Relaxed structures from a DFT study of N on O's site near the interface of SiO2 on the polar faces of Al0.25Ga0.75N

They can include metastable forms and reference structures, such as a clean host or a free molecule. Learned potentials proposed many of the starting structures, and made any amorphous part.

A periodic cell (Al20Ga59H6N76O72Si33, charge -1), relaxed in r2SCAN:
266
Lattice="11.4786 0 0 -0.4415 11.4701 0 0.8757 -0.6175 24.9292" pbc="T T T"
N 2.298 8.836 0.444
N 8.493 7.165 0.494
N 4.62 11.058 0.591
N 9.4 4.15 0.691
N 6.236 4.886 0.744
N 3.29 5.714 0.725
N 0.155 6.444 0.705
N 5.42 7.922 0.692
N 1.03 3.393 0.849
N 10.752 9.558 0.847
N 1.882 0.418 0.864
N 10.37 1.126 0.929
N 7.221 1.899 0.868
N 4.132 2.691 0.947
N 7.782 10.317 0.851
Ga 10.288 7.708 1.232
Ga 4.091 9.294 1.211
Ga 6.789 0.077 1.345
Ga 3.744 0.844 1.305
Ga 11.151 4.697 1.337
Ga 8.025 5.399 1.252
Ga 1.916 7.033 1.262
Ga 7.218 8.507 1.304
Al 1.053 10.066 1.268
Ga 9.012 2.384 1.404
Ga 2.785 3.969 1.423
Al 5.017 6.166 1.376
Al 9.483 10.85 1.434
Al 0.59 1.653 1.451
Ga 5.907 3.165 1.496
N 8.034 5.447 3.245
N 10.274 7.721 3.215
N 4.107 9.225 3.222
N 1.103 9.984 3.195
N 6.775 0.087 3.302
N 3.727 0.854 3.285
N 0.626 1.644 3.319
N 11.17 4.689 3.286
N 5.006 6.216 3.28
N 1.972 7.014 3.256
N 7.159 8.482 3.259
N 9.446 10.794 3.311
N 8.974 2.403 3.351
N 5.909 3.204 3.412
N 2.808 3.996 3.36
Ga 1.95 0.328 3.874
Ga 10.326 1.122 3.929
Ga 4.122 2.652 3.945
Ga 1.031 3.434 3.946
Ga 9.392 4.209 3.924
Al 6.319 4.974 3.921
Al 3.262 5.748 3.906
Ga 0.164 6.482 3.873
Ga 8.515 7.221 3.894
Al 5.424 7.987 3.865
Al 2.382 8.762 3.879
Ga 10.785 9.502 3.86
Ga 7.662 10.272 3.914
Ga 4.574 11.019 3.916
Ga 7.21 1.871 3.967
N 1.941 0.341 5.822
N 6.327 4.974 5.819
N 3.234 5.757 5.811
N 8.526 7.248 5.85
N 5.416 8.028 5.78
N 2.406 8.741 5.809
N 10.779 9.514 5.81
N 10.322 1.113 5.865
N 7.193 1.839 5.905
N 4.116 2.65 5.887
N 0.997 3.445 5.879
N 9.444 4.215 5.873
N 0.188 6.452 5.85
N 7.625 10.311 5.875
N 4.601 11.009 5.886
Al 1.93 6.986 6.421
Al 6.767 0.087 6.487
Ga 3.702 0.84 6.482
Ga 0.62 1.622 6.476
Ga 8.984 2.398 6.458
Ga 5.9 3.187 6.491
Ga 2.783 3.96 6.459
Al 11.186 4.698 6.455
Ga 8.082 5.465 6.519
Ga 5.012 6.249 6.505
Ga 10.307 7.747 6.461
Ga 7.177 8.509 6.499
Al 4.143 9.257 6.454
Ga 1.059 10.033 6.46
Ga 9.435 10.78 6.45
N 11.188 4.67 8.34
N 1.935 6.963 8.32
N 6.764 0.108 8.385
N 3.678 0.886 8.438
N 0.657 1.576 8.42
N 8.982 2.385 8.377
N 5.87 3.229 8.445
N 2.815 3.92 8.395
N 10.283 7.777 8.408
N 4.182 9.234 8.37
N 1.073 10.097 8.425
N 9.445 10.767 8.387
N 8.04 5.446 8.473
N 5.064 6.248 8.502
N 7.136 8.484 8.465
Al 4.122 2.676 8.95
Ga 0.124 6.468 8.943
Ga 2.384 8.76 8.927
Ga 10.314 1.1 8.979
Ga 7.213 1.91 9.031
Ga 1.036 3.39 9.043
Ga 9.422 4.165 9.024
Ga 3.276 5.688 9.039
Ga 7.666 10.285 9.012
Ga 4.566 11.044 9.042
Al 1.965 0.369 9.062
Al 6.324 4.952 9.14
Ga 8.52 7.246 9.107
Ga 10.785 9.542 9.091
Al 5.425 8.011 9.159
N 4.094 2.729 10.785
N 10.306 1.116 10.879
N 9.44 4.101 10.934
N 0.157 6.495 10.862
N 2.366 8.685 10.858
N 7.702 10.293 10.928
N 2.003 0.389 11.009
N 7.262 1.917 10.978
N 0.996 3.306 10.989
N 3.205 5.723 11.025
N 8.539 7.251 11.045
N 4.54 11.023 11.033
N 6.322 4.933 11.098
N 5.345 8.081 11.148
N 10.836 9.583 11.089
Al 1.877 6.955 11.203
Ga 6.805 0.115 11.541
Ga 3.817 1.007 11.534
Ga 11.205 4.676 11.523
Al 0.555 1.531 11.57
Al 9.029 2.363 11.566
Ga 5.828 3.083 11.594
Ga 1.189 10.052 11.615
Ga 9.439 10.833 11.571
Ga 2.754 3.89 11.662
Ga 8.168 5.413 11.661
Ga 7.221 8.546 11.698
Al 3.942 9.335 11.675
Ga 4.981 6.217 11.809
Ga 10.334 7.742 11.751
O 5.084 1.972 13.036
O 2.629 9.74 13.109
O 11.712 0.911 13.174
O 9.323 2.106 13.25
H 2.806 3.776 13.178
O 11.419 5.181 13.246
O 6.981 -0.033 13.306
H 10.532 7.859 13.265
O 8.724 5.298 13.365
O 7.508 8.92 13.463
O 5.008 6.038 13.63
O 9.091 11.016 13.768
Si 10.305 1.06 13.979
Si 7.486 10.406 14.08
Si 10.111 5.251 14.181
O 3.314 7.718 14.617
Si 5.241 2.262 14.659
Si 3.014 9.299 14.694
O 6.445 3.38 14.762
O 4.399 10.094 14.818
Si 4.162 6.367 14.969
O 3.774 2.751 15.135
O 10.173 3.966 15.145
O 3.004 5.251 15.223
O 10.136 6.532 15.196
O 10.663 1.457 15.498
O 5.614 1.008 15.578
O 1.184 3.244 15.604
O 6.88 10.447 15.585
Si 2.708 3.764 15.8
O 1.921 9.56 15.849
O 7.793 5.553 15.892
Si 5.332 10.9 15.896
Si 11.104 2.968 15.978
Si 7.173 4.032 16.077
O 5.064 6.56 16.339
Si 8.972 6.648 16.303
O 8.649 8.238 16.512
O 10.943 9.589 16.602
O 8.197 2.984 16.752
O 5.943 4.234 17.12
Si 0.973 9.397 17.183
Si 9.492 9.384 17.334
O 4.683 10.484 17.297
O 2.948 3.797 17.373
O 10.697 3.155 17.534
O 8.692 10.749 17.575
Si 5.602 5.721 17.665
O 9.488 6.156 17.757
O 1.112 7.937 17.924
Si 9.158 2.93 18.082
O 1.357 10.553 18.268
O 6.934 6.221 18.494
Si 3.11 4.594 18.749
O 4.397 5.588 18.724
Si 5.357 -0.403 18.838
O 9.162 1.542 18.849
O 9.907 8.882 18.829
Si 8.42 0.074 18.884
Si 8.449 5.729 18.927
N 6.831 0.209 18.951
O 4.239 0.814 19.033
O 1.826 5.549 18.984
O 8.624 4.123 19.071
Si 1.396 7.077 19.294
Si 1.626 -0.373 19.807
O 3.317 3.407 19.806
O 4.435 9.759 19.776
O 2.62 7.804 20.05
O 1.983 1.186 20.075
Si 3.5 1.814 20.054
Si 9.886 9.831 20.16
O 8.583 10.738 20.202
O 11.143 10.835 20.248
O 8.909 6.445 20.298
O 11.582 6.906 20.287
Si 3.282 9.137 20.699
O 2.114 10.253 20.831
Si 10.175 7.126 21.047
O 9.963 8.704 21.313
O 4.341 1.863 21.445
O 5.771 -0.286 22.09
O 3.65 8.683 22.244
Si 5.245 1.149 22.547
O 10.113 6.458 22.569
O 5.339 4.168 23.244
O 1.551 7.32 23.247
O 6.161 8.631 23.174
O 6.444 1.924 23.34
O 11.484 4.266 23.295
O 10.188 1.905 23.397
O 8.78 4.099 23.39
O 2.747 4.706 23.351
O 7.402 6.242 23.399
O 1.543 0.889 23.511
O 4.686 6.599 23.539
Si 2.699 8.392 23.531
Ga 6.02 10.371 23.515
O 8.207 -0.564 23.586
O 8.731 8.316 23.593
O 10.344 10.332 23.631
O 4.124 0.674 23.718
Ga 7.015 3.694 23.709
Ga 1.182 5.58 23.67
Si 8.961 6.731 23.675
O 1.994 9.868 23.689
Si 10.208 3.452 23.799
Si 4.201 5.071 23.849
Si 6.155 7.226 23.839
Ga 11.278 0.58 23.865
Si 2.722 -0.046 24.026
Si 8.866 9.847 24.002
H 8.062 1.25 24.771
H 1.934 2.763 24.752
H 11.571 9.033 24.755
H 5.096 2.109 24.86

A periodic cell (Al20Ga59H6N76O72Si33, charge -1), relaxed in r2SCAN:
266
Lattice="11.4786 0 0 -0.4415 11.4701 0 0.8757 -0.6175 24.9292" pbc="T T T"
N 2.279 8.866 0.442
N 8.481 7.204 0.46
N 4.617 11.083 0.577
N 9.386 4.182 0.671
N 6.222 4.921 0.735
N 3.28 5.745 0.708
N 0.143 6.469 0.697
N 5.406 7.958 0.669
N 1.017 3.418 0.845
N 10.733 9.584 0.843
N 7.772 10.356 0.826
N 1.852 0.431 0.889
N 10.358 1.157 0.919
N 7.207 1.93 0.857
N 4.113 2.725 0.952
Ga 8.014 5.437 1.234
Ga 10.273 7.734 1.222
Ga 4.078 9.325 1.204
Ga 6.776 0.107 1.339
Ga 3.731 0.869 1.291
Ga 11.137 4.725 1.331
Ga 1.904 7.059 1.258
Ga 7.206 8.542 1.283
Al 1.031 10.082 1.285
Ga 8.996 2.417 1.391
Ga 2.769 4.005 1.42
Al 5.003 6.203 1.366
Al 9.469 10.879 1.43
Al 0.574 1.681 1.46
Ga 5.893 3.197 1.491
N 8.018 5.475 3.227
N 1.959 7.039 3.248
N 10.259 7.745 3.204
N 7.143 8.508 3.237
N 4.091 9.249 3.212
N 1.086 10.003 3.201
N 6.759 0.113 3.29
N 3.712 0.878 3.275
N 0.611 1.672 3.321
N 8.958 2.432 3.336
N 11.155 4.716 3.277
N 4.99 6.245 3.268
N 9.431 10.819 3.303
N 5.895 3.233 3.402
N 2.792 4.027 3.354
Ga 1.936 0.35 3.872
Ga 10.307 1.15 3.921
Ga 4.106 2.678 3.935
Ga 1.017 3.464 3.944
Ga 9.375 4.236 3.915
Al 6.303 5.003 3.913
Al 3.248 5.776 3.907
Ga 0.151 6.508 3.869
Ga 8.498 7.247 3.881
Al 5.409 8.014 3.859
Al 2.369 8.784 3.881
Ga 10.768 9.524 3.861
Ga 7.644 10.296 3.903
Ga 4.557 11.044 3.909
Ga 7.194 1.898 3.957
N 1.923 0.358 5.819
N 6.309 4.997 5.808
N 3.218 5.784 5.81
N 0.178 6.477 5.844
N 8.508 7.268 5.833
N 5.398 8.049 5.773
N 2.391 8.763 5.809
N 10.764 9.534 5.811
N 10.303 1.138 5.85
N 7.175 1.861 5.889
N 4.099 2.675 5.872
N 0.983 3.47 5.873
N 9.429 4.24 5.862
N 7.605 10.329 5.857
N 4.583 11.027 5.876
Ga 8.964 2.42 6.447
Al 11.172 4.724 6.449
Al 1.917 7.012 6.432
Ga 9.412 10.805 6.429
Al 6.75 0.109 6.474
Ga 3.688 0.866 6.469
Ga 0.601 1.646 6.462
Ga 5.882 3.209 6.485
Ga 2.772 3.985 6.458
Ga 8.063 5.486 6.511
Ga 4.996 6.269 6.511
Ga 10.288 7.76 6.452
Ga 7.16 8.526 6.491
Al 4.126 9.275 6.458
Ga 1.048 10.05 6.466
N 11.177 4.698 8.33
N 1.924 6.997 8.337
N 6.747 0.127 8.363
N 3.663 0.912 8.415
N 0.635 1.599 8.4
N 8.962 2.402 8.361
N 5.852 3.243 8.436
N 2.805 3.944 8.393
N 10.26 7.779 8.395
N 4.162 9.244 8.374
N 1.056 10.111 8.448
N 9.415 10.792 8.356
N 8.019 5.459 8.46
N 5.046 6.26 8.504
N 7.12 8.492 8.451
Al 1.956 0.408 9.032
Ga 10.293 1.118 8.966
Ga 7.194 1.925 9.026
Al 4.107 2.694 8.954
Ga 1.023 3.413 9.026
Ga 9.407 4.183 9.003
Ga 0.117 6.492 8.955
Ga 2.382 8.78 8.976
Ga 10.729 9.553 9.044
Ga 7.64 10.298 8.992
Ga 4.548 11.064 9.031
Al 6.307 4.96 9.142
Ga 3.258 5.71 9.06
Ga 8.498 7.251 9.108
Al 5.414 8.021 9.168
N 4.077 2.733 10.787
N 10.285 1.127 10.861
N 9.432 4.112 10.903
N 0.154 6.517 10.873
N 7.674 10.291 10.895
N 1.986 0.425 10.981
N 7.245 1.926 10.975
N 0.988 3.324 10.961
N 3.186 5.745 11.043
N 8.524 7.239 11.049
N 2.352 8.738 10.967
N 10.753 9.586 11.028
N 4.529 11.038 10.979
N 6.31 4.926 11.097
N 5.346 8.072 11.142
Al 1.865 6.982 11.279
Ga 1.073 10.099 11.384
Ga 6.781 0.112 11.51
Al 0.532 1.563 11.544
Al 9.013 2.382 11.548
Ga 11.193 4.684 11.494
Ga 3.829 1.004 11.574
Ga 5.803 3.076 11.609
Ga 9.381 10.851 11.574
Ga 2.74 3.895 11.666
Ga 8.155 5.4 11.663
Ga 10.307 7.75 11.746
Ga 7.208 8.55 11.697
Ga 4.978 6.214 11.825
Al 4.01 9.37 11.761
O 5.012 1.879 13.023
O 11.708 0.954 13.146
O 9.311 2.138 13.234
H 2.78 3.75 13.181
O 11.425 5.1 13.235
O 6.888 -0.112 13.263
H 10.528 7.873 13.256
O 3.245 9.742 13.316
O 8.73 5.149 13.353
O 7.514 8.907 13.456
O 5.008 5.917 13.63
O 9.066 11.031 13.621
Si 10.283 1.055 13.922
Si 7.439 10.402 14.072
Si 10.121 5.145 14.171
Si 5.203 2.089 14.671
O 6.325 3.313 14.709
O 3.313 7.558 14.683
Si 3.378 9.174 14.867
Si 4.163 6.22 14.983
O 10.102 6.459 15.136
O 3.725 2.541 15.177
O 10.232 3.922 15.208
O 3.04 5.065 15.253
O 4.819 9.623 15.392
O 10.617 1.367 15.463
O 5.678 0.868 15.553
O 7.064 10.564 15.601
O 1.175 3.099 15.726
O 7.716 5.506 15.813
O 2.091 9.49 15.825
Si 2.716 3.596 15.858
Si 11.081 2.837 16.017
Si 7.092 3.984 15.984
Si 8.927 6.56 16.226
Si 5.501 10.873 16.319
O 5.057 6.435 16.356
O 8.658 8.159 16.433
O 11.069 9.376 16.41
O 8.159 2.947 16.596
O 5.938 4.133 17.122
Si 1.083 9.305 17.078
Si 9.623 9.271 17.14
O 8.946 10.722 17.323
O 4.025 10.88 17.282
O 2.979 3.664 17.434
O 10.586 2.903 17.57
Si 5.588 5.615 17.675
O 9.443 6.034 17.672
O 1.218 7.88 17.896
Si 8.999 2.811 17.983
N 6.27 11.005 18.011
O 1.25 10.495 18.189
Si 8.319 -0.172 18.433
O 6.92 6.137 18.488
Si 5.146 -0.416 18.723
O 8.664 1.405 18.666
O 9.973 8.833 18.673
Si 3.094 4.521 18.778
O 4.399 5.487 18.755
Si 8.437 5.626 18.872
O 8.551 4.008 19.006
O 1.808 5.484 18.978
Si 1.431 7.032 19.274
O 4.686 1.029 19.358
Si 1.508 -0.46 19.718
O 4.305 9.847 19.794
O 8.351 10.568 19.843
O 3.253 3.384 19.901
O 2.117 1.027 19.963
O 2.694 7.696 20.045
Si 9.772 9.812 19.963
O 10.969 10.912 20.104
Si 3.536 1.819 20.174
O 8.956 6.345 20.22
O 11.599 6.954 20.262
Si 3.181 9.101 20.686
O 1.865 10.05 20.756
Si 10.156 7.136 20.97
O 9.833 8.717 21.155
O 4.139 1.912 21.68
O 5.801 -0.187 22.055
O 3.601 8.751 22.239
O 10.088 6.521 22.516
Si 5.199 1.179 22.623
O 6.135 8.673 23.143
O 5.347 4.245 23.204
O 1.538 7.338 23.235
O 11.455 4.319 23.268
O 2.738 4.73 23.339
O 10.206 1.94 23.369
O 6.389 1.974 23.402
O 8.761 4.114 23.364
O 7.39 6.293 23.374
O 8.2 -0.522 23.548
O 1.565 0.917 23.511
O 4.658 6.652 23.527
Si 2.67 8.418 23.538
Ga 6.01 10.413 23.49
Si 8.951 6.788 23.638
O 8.722 8.372 23.555
O 10.339 10.376 23.597
Ga 6.999 3.749 23.716
Ga 1.174 5.602 23.664
O 1.936 9.88 23.699
O 4.162 0.567 23.803
Si 10.194 3.486 23.781
Si 4.19 5.113 23.83
Si 6.136 7.27 23.818
Ga 11.29 0.616 23.862
Si 8.861 9.897 23.979
Si 2.7 -0.051 24.061
H 1.923 2.783 24.749
H 8.042 1.283 24.761
H 11.562 9.062 24.751
H 5.098 2.155 24.869

A periodic cell (Al20Ga59H6N76O72Si33, charge +1), relaxed in r2SCAN:
266
Lattice="11.4786 0 0 -0.4415 11.4701 0 0.8757 -0.6175 24.9292" pbc="T T T"
N 2.349 8.787 0.43
N 8.493 7.216 0.466
N 9.44 4.158 0.627
N 2.038 0.409 0.744
N 6.274 4.889 0.702
N 3.341 5.7 0.698
N 0.183 6.427 0.681
N 5.433 7.942 0.672
N 4.654 11.044 0.742
N 10.482 1.118 0.848
N 7.274 1.9 0.841
N 1.087 3.386 0.802
N 10.789 9.565 0.785
N 7.806 10.367 0.805
N 4.175 2.654 0.864
Ga 8.067 5.41 1.217
Ga 10.32 7.71 1.203
Al 1.105 10.049 1.206
Ga 9.089 2.38 1.341
Ga 11.189 4.681 1.32
Ga 1.946 7.002 1.261
Ga 7.236 8.546 1.3
Ga 4.103 9.257 1.282
Ga 6.849 0.101 1.413
Ga 3.802 0.849 1.409
Al 0.698 1.633 1.387
Ga 2.841 3.956 1.393
Al 5.057 6.172 1.36
Al 9.529 10.859 1.388
Ga 5.95 3.168 1.467
N 1.133 9.996 3.146
N 8.062 5.454 3.207
N 1.995 7.013 3.241
N 10.3 7.728 3.182
N 7.178 8.502 3.242
N 6.806 0.1 3.331
N 3.754 0.868 3.327
N 0.68 1.637 3.26
N 9.015 2.404 3.292
N 2.847 3.997 3.326
N 11.201 4.685 3.258
N 5.035 6.225 3.259
N 4.125 9.223 3.252
N 9.474 10.804 3.265
N 5.935 3.211 3.377
Ga 10.811 9.511 3.835
Ga 1.968 0.323 3.886
Ga 10.366 1.132 3.893
Ga 1.065 3.432 3.92
Ga 9.419 4.21 3.898
Al 6.346 4.983 3.905
Al 3.287 5.753 3.899
Ga 0.184 6.482 3.86
Ga 8.537 7.23 3.871
Al 5.45 7.989 3.878
Al 2.391 8.764 3.881
Ga 7.7 10.282 3.92
Ga 4.604 11.021 3.944
Ga 7.251 1.894 3.96
Ga 4.155 2.676 3.962
N 1.944 0.349 5.824
N 10.334 1.131 5.829
N 9.453 4.227 5.846
N 6.335 4.985 5.8
N 3.241 5.772 5.802
N 0.198 6.463 5.833
N 8.532 7.257 5.824
N 5.425 8.037 5.782
N 2.407 8.753 5.806
N 10.788 9.527 5.79
N 7.205 1.859 5.891
N 4.128 2.67 5.889
N 1.008 3.457 5.852
N 7.636 10.321 5.867
N 4.608 11.018 5.895
Ga 8.995 2.415 6.449
Al 11.192 4.711 6.441
Al 1.934 7 6.427
Ga 10.311 7.752 6.441
Ga 9.443 10.802 6.429
Al 6.777 0.105 6.482
Ga 3.709 0.858 6.48
Ga 0.622 1.643 6.465
Ga 5.913 3.206 6.497
Ga 2.787 3.979 6.46
Ga 8.089 5.475 6.507
Ga 5.02 6.257 6.509
Ga 7.187 8.516 6.498
Al 4.146 9.263 6.462
Ga 1.063 10.04 6.465
N 11.178 4.694 8.329
N 1.925 6.994 8.336
N 6.751 0.128 8.374
N 3.667 0.911 8.429
N 0.64 1.61 8.406
N 8.972 2.408 8.368
N 5.861 3.249 8.448
N 2.802 3.946 8.394
N 10.269 7.779 8.388
N 4.168 9.246 8.377
N 1.059 10.114 8.443
N 9.425 10.798 8.361
N 8.026 5.459 8.461
N 5.054 6.264 8.503
N 7.13 8.496 8.46
Al 4.108 2.701 8.946
Al 1.949 0.411 9.03
Ga 10.301 1.127 8.972
Ga 7.202 1.927 9.027
Ga 1.02 3.424 9.045
Ga 9.411 4.19 9.022
Ga 0.115 6.484 8.956
Ga 2.384 8.781 8.959
Ga 10.737 9.549 9.037
Ga 7.646 10.302 8.994
Ga 4.55 11.06 9.038
Al 6.311 4.973 9.148
Ga 3.265 5.712 9.051
Ga 8.507 7.25 9.105
Al 5.416 8.027 9.17
N 4.06 2.751 10.782
N 10.278 1.148 10.875
N 9.412 4.133 10.934
N 0.14 6.517 10.885
N 2.34 8.743 10.941
N 7.663 10.309 10.909
N 1.96 0.435 10.989
N 7.232 1.932 10.98
N 0.969 3.35 10.993
N 3.181 5.76 11.033
N 8.521 7.248 11.047
N 10.75 9.593 11.028
N 4.503 11.043 11.012
N 6.286 4.956 11.119
Al 1.855 6.99 11.239
N 5.331 8.097 11.155
Ga 1.069 10.099 11.388
Ga 6.76 0.126 11.516
Ga 3.792 1.023 11.518
Ga 9.387 10.865 11.534
Al 0.52 1.585 11.568
Al 8.995 2.399 11.554
Ga 5.796 3.103 11.586
Ga 11.168 4.705 11.555
Ga 2.731 3.922 11.665
Ga 8.134 5.422 11.688
Ga 7.204 8.549 11.68
Ga 4.947 6.248 11.84
Ga 10.301 7.757 11.753
Al 3.96 9.368 11.774
O 5.045 1.988 13.03
O 11.681 1.012 13.186
H 2.787 3.817 13.185
O 6.839 -0.166 13.28
O 9.262 2.167 13.25
O 11.294 5.165 13.302
H 10.517 7.901 13.263
O 3.047 9.681 13.317
O 8.609 5.226 13.418
O 7.552 8.89 13.45
O 4.863 6.134 13.673
O 9.046 11.067 13.66
Si 10.253 1.111 13.946
Si 7.486 10.39 14.012
Si 9.993 5.237 14.246
Si 5.144 2.238 14.653
O 6.288 3.402 14.844
Si 3.028 9.243 14.909
O 3.147 7.643 14.957
Si 4.068 6.316 15.069
O 3.646 2.606 15.151
O 9.961 6.565 15.22
O 10.107 4.013 15.301
O 2.975 5.127 15.302
O 5.585 0.96 15.511
O 10.541 1.441 15.498
O 4.353 9.905 15.539
O 6.994 10.492 15.557
O 1.086 3.184 15.766
O 1.687 9.591 15.811
Si 2.639 3.651 15.869
O 7.681 5.516 15.987
Si 5.488 10.945 16.006
Si 10.988 2.917 16.066
Si 7.051 4.002 16.157
O 5.016 6.472 16.416
Si 8.84 6.644 16.369
O 8.469 8.228 16.645
O 8.062 2.91 16.805
O 10.654 9.761 16.786
Si 0.75 9.448 17.154
O 5.88 4.17 17.271
O 2.977 3.652 17.437
Si 9.214 9.396 17.511
O 10.535 2.95 17.638
O 5.423 10.928 17.615
Si 5.524 5.673 17.76
O 9.393 6.147 17.814
O 0.849 7.968 17.875
O 8.227 10.638 17.964
Si 8.983 2.871 18.155
O 1.282 10.555 18.252
O 6.84 6.207 18.594
Si 3.005 4.577 18.742
O 1.705 5.539 18.773
O 4.299 5.553 18.805
O 4.189 0.938 19.048
O 8.767 1.521 19.015
Si 8.363 5.719 18.992
O 9.689 8.869 18.974
Si 5.226 -0.318 19.058
O 8.52 4.105 19.121
Si 1.228 7.034 19.166
Si 8.263 0.02 19.331
O 4.196 9.78 19.707
Si 1.511 -0.394 19.783
N 6.612 0.133 19.935
O 3.119 3.458 19.908
O 2.467 7.763 19.912
O 1.895 1.153 20.078
Si 3.345 1.876 20.088
O 11.493 6.777 20.23
O 11.012 10.889 20.186
Si 9.843 9.796 20.302
O 8.833 6.44 20.362
Si 3.08 9.056 20.639
O 8.543 10.714 20.563
O 1.934 10.185 20.829
Si 10.151 7.064 21.069
O 6.316 0.053 21.377
O 10.104 8.654 21.389
O 4.22 1.831 21.478
O 3.602 8.607 22.116
Si 5.434 1.154 22.248
O 10.078 6.454 22.605
O 6.439 1.904 23.238
O 5.399 4.192 23.193
O 11.498 4.28 23.195
O 1.612 7.225 23.195
O 5.976 8.716 23.201
O 4.574 0.033 23.313
O 10.376 1.887 23.337
O 8.8 3.99 23.301
O 1.825 0.787 23.379
O 2.792 4.622 23.351
O 7.381 6.31 23.374
O 4.657 6.608 23.507
Si 2.779 8.259 23.498
O 8.645 8.404 23.533
O 10.25 10.443 23.512
O 8.034 -0.541 23.566
Si 10.259 3.433 23.734
Ga 7.055 3.713 23.689
Ga 1.227 5.513 23.661
Si 8.932 6.828 23.674
O 2.057 9.735 23.679
Ga 11.493 0.574 23.796
Si 4.236 5.049 23.83
Si 6.118 7.276 23.829
Ga 5.867 10.395 23.769
Si 2.954 -0.21 23.903
Si 8.798 9.943 23.954
H 8.104 1.212 24.747
H 2.008 2.796 24.707
H 11.608 9.013 24.692
H 5.159 2.047 24.775
